monoclinic Mo3Ag2 in #12, (100) surface plane, slab thickness = 6.8 Å by PBEsol => density of states within about 0.2 eV of the Fermi energy 1.072 states/eV per atom
monoclinic ordered GeS0.25Se0.375Te0.375 in #6, bismuth-for-germanium substitution (Bi_Ge) (site 4 of 8), 12.5% Bi-doped by rVV10 => a 9.010 angstrom, length of lattice vector b 4.033 angstrom, c-axis lattice parameter 11.86 angstrom, ⟨d⟩ from the doped site to its 3 NNs 3.081 angstrom, atomic volume change ΔΩ/Ω0 1.850 %